{"formula": "NbCu3Te2Se2", "sg": "No. 35", "case": "at 600 K", "xc": "r2SCAN+rVV10", "lattice thermal conductivity along the a axis [W m⁻¹ K⁻¹]": 2.6, "lattice thermal conductivity along the b axis [W m⁻¹ K⁻¹]": 2.5, "κ_lat (c axis) [W m⁻¹ K⁻¹]": 2.4}
{"formula": "Sr6Te3Se2S", "sg": "C2/m", "case": "at 600 K", "xc": "r2SCAN+rVV10", "κL [W m⁻¹ K⁻¹]": 2.6, "isotopically pure lattice thermal conductivity [W m⁻¹ K⁻¹]": 2.7, "lattice thermal conductivity including grain-boundary scattering (100 nm grains) [W m⁻¹ K⁻¹]": 2.0, "lattice heat diffusivity [mm²/s]": 2.1, "CV/V [MJ/(m³ K)]": 1.25, "heat-capacity-weighted anharmonic linewidth-to-frequency ratio in percent": 2.8}
{"formula": "CoAs2", "sg": "No. 14", "case": "at 600 K", "xc": "DFT (r2SCAN)", "κL [W m⁻¹ K⁻¹]": 13, "isotopically pure lattice thermal conductivity [W m⁻¹ K⁻¹]": 13, "lattice thermal conductivity including grain-boundary scattering (100 nm grains) [W m⁻¹ K⁻¹]": 8.9, "lattice heat diffusivity [mm²/s]": 4.9, "CV/V [MJ/(m³ K)]": 2.63, "heat-capacity-weighted anharmonic linewidth-to-frequency ratio in percent": 0.68}
{"formula": "Ti3Na2Cl8", "sg": "No. 12", "case": "at 300 K", "xc": "r2SCAN+U", "lattice thermal conductivity along the a axis [W m⁻¹ K⁻¹]": 1.8, "lattice thermal conductivity along the b axis [W m⁻¹ K⁻¹]": 1.9, "κ_lat (c axis) [W m⁻¹ K⁻¹]": 1.5}
{"formula": "SnCdSb2", "sg": "No. 122", "case": "at 600 K", "xc": "r2SCAN+rVV10", "lattice thermal conductivity along the a axis [W m⁻¹ K⁻¹]": 2.2, "lattice thermal conductivity along the b axis [W m⁻¹ K⁻¹]": 2.2, "κ_lat (c axis) [W m⁻¹ K⁻¹]": 2.3}
{"formula": "TbBi2O4Br", "sg": "P4/mmm", "case": "at 600 K", "xc": "DFT (r2SCAN)", "κL [W m⁻¹ K⁻¹]": 3.3, "isotopically pure lattice thermal conductivity [W m⁻¹ K⁻¹]": 3.3, "lattice thermal conductivity including grain-boundary scattering (100 nm grains) [W m⁻¹ K⁻¹]": 2.7, "lattice heat diffusivity [mm²/s]": 1.4, "CV/V [MJ/(m³ K)]": 2.27, "heat-capacity-weighted anharmonic linewidth-to-frequency ratio in percent": 6.3}
{"formula": "Al9Mn3Si", "sg": "No. 194", "case": "at 300 K", "xc": "DFT (r2SCAN)", "remark": "metallic, and in good metals electrons carry most of the heat; the lattice part leaves out scattering by electrons, so may be too high", "lattice thermal conductivity along the a axis [W m⁻¹ K⁻¹]": 6.8, "lattice thermal conductivity along the b axis [W m⁻¹ K⁻¹]": 6.8, "κ_lat (c axis) [W m⁻¹ K⁻¹]": 8.2}
{"formula": "CaSr5Te6", "sg": "No. 12", "case": "at 600 K", "xc": "r2SCAN+rVV10", "κL [W m⁻¹ K⁻¹]": 3.2, "isotopically pure lattice thermal conductivity [W m⁻¹ K⁻¹]": 3.3, "lattice thermal conductivity including grain-boundary scattering (100 nm grains) [W m⁻¹ K⁻¹]": 2.5, "lattice heat diffusivity [mm²/s]": 2.8, "CV/V [MJ/(m³ K)]": 1.14, "heat-capacity-weighted anharmonic linewidth-to-frequency ratio in percent": 2.6}
{"formula": "In6TeO12", "sg": "No. 148", "case": "at 600 K", "xc": "DFT (r2SCAN)", "κL [W m⁻¹ K⁻¹]": 2.5, "isotopically pure lattice thermal conductivity [W m⁻¹ K⁻¹]": 2.5, "lattice thermal conductivity including grain-boundary scattering (100 nm grains) [W m⁻¹ K⁻¹]": 2.0, "lattice heat diffusivity [mm²/s]": 0.79, "CV/V [MJ/(m³ K)]": 3.13, "heat-capacity-weighted anharmonic linewidth-to-frequency ratio in percent": 5.4}
{"formula": "BaCaSn", "sg": "P4/nmm", "case": "at 300 K", "xc": "DFT (r2SCAN)", "κL [W m⁻¹ K⁻¹]": 2.1, "isotopically pure lattice thermal conductivity [W m⁻¹ K⁻¹]": 2.2, "lattice thermal conductivity including grain-boundary scattering (100 nm grains) [W m⁻¹ K⁻¹]": 1.6, "lattice heat diffusivity [mm²/s]": 2.0, "CV/V [MJ/(m³ K)]": 1.04, "heat-capacity-weighted anharmonic linewidth-to-frequency ratio in percent": 1.9}
{"formula": "SnTeSe4", "sg": "No. 12", "case": "at 300 K", "xc": "r2SCAN+rVV10", "lattice thermal conductivity along the a axis [W m⁻¹ K⁻¹]": 1.2, "lattice thermal conductivity along the b axis [W m⁻¹ K⁻¹]": 5.4, "κ_lat (c axis) [W m⁻¹ K⁻¹]": 4.9}
{"formula": "Li2NaAsO4", "sg": "No. 31", "case": "at 600 K", "xc": "DFT (r2SCAN)", "lattice thermal conductivity along the a axis [W m⁻¹ K⁻¹]": 4.0, "lattice thermal conductivity along the b axis [W m⁻¹ K⁻¹]": 2.2, "κ_lat (c axis) [W m⁻¹ K⁻¹]": 2.6}